MACE-MPA-0 (machine-learned potential) predicts that MgSc3O (Cmmm, #65) has a formation energy from the elements of -1.26 eV per atom. hybrid DFT (HSE06) gives PbTeWO6 (P3, #143) a formation energy from the elements of -1.55 eV per atom. SevenNet-0 (machine-learned potential) gives ZnY2SnN4 (I-42m, #121) a formation energy from the elements of -0.70 eV per atom. DFT-PBEsol gives CoNiCu2 (P-6m2) a formation energy from the elements of 0.09 eV per atom. rVV10 predicts that ordered Al0.25Ga0.75SCl (Cm, #8) has a formation energy from the elements of -1.12 eV per atom. hybrid DFT (HSE06) gives AlPS2Se2 (P1, #1) a formation energy from the elements of -0.56 eV per atom. MACE-MPA-0 (machine-learned potential) predicts that Ti2V2CN3 (Cmmm, #65) has a formation energy from the elements of -1.29 eV per atom. DFT-PBEsol predicts that Si3TeO8 (C2, #5) has a formation energy from the elements of -2.39 eV per atom. AM05 gives Ru6Al5Sn (Cmmm, #65) (remark: doubtful: it includes the strain energy of another functional's geometry) a formation energy from the elements of -0.51 eV per atom. DFT (r2SCAN) predicts that CuAgB2Se4 (I-4, #82) has a formation energy from the elements of -0.13 eV per atom. rev-vdW-DF2 gives ordered MoS0.4Se0.8Te0.8 (P3m1, #156) a formation energy from the elements of -0.36 eV per atom. DFT-PBEsol gives Hf6PtSn (P-3, #147) a formation energy from the elements of -0.45 eV per atom.